Compound; Space group; System; Functional; Ionization energy [eV]
Ba2ZnS3; Pnma; (013) surface, ending in Zn over Ba, from the bulk band edges; r²SCAN+rVV10; 4.49